Simulation summary

amorphous SiO<sub>2</sub> carrying 2.1 O-bound trimethylsilyl groups and 2.1 OH on each square nanometer, etch step (*O)3Si(OH) + HF(g) → (*O)2SiF(OH) + *OH (HF breaking the Si-O back bond), reacting Si initially has O nearest neighbors at 1.60, 1.61, 1.62 and 1.65 Å and loses its bond to the one at 1.60 Å, 1.45 nm² cell / r2SCAN+rVV10 (remark: one patch of a glass that a learned potential made; one site of one small amorphous model) / Si-F distance at the transition state (a bond that the reaction forms): 1.88 Å / O-H distance at the transition state (a bond that the reaction forms): 1.11 Å / fluorine–hydrogen separation in the transition state for the bond that breaks: 1.29 Å / silicon–oxygen separation in the transition state for the bond that breaks: 1.77 Å / lower limit for the imaginary reaction-coordinate frequency of the activated complex: 554 cm⁻¹
Si(100)-(2×1):F with one F on each dimer atom, etch step (*Ge)2SiF2 + HF(g) → (*Ge)SiF3 + *GeH (HF breaking the Si-Ge back bond; once the site has reacted with 1 F2; Ge in place of three of the site's Si neighbours), in-plane supercell area: 1.18 nm2 / r2SCAN+rVV10 / Si-F separation at the saddle point (bond formed in the reaction): 1.80 Å / Ge-H separation at the saddle point (bond formed in the reaction): 1.89 Å / interatomic F-H distance in the activated complex (bond cleaved by the reaction): 1.10 Å / interatomic Si-Ge distance in the activated complex (bond cleaved by the reaction): 2.86 Å / lower bound on the barrier's imaginary frequency along the reaction coordinate at the transition state: 606 cm⁻¹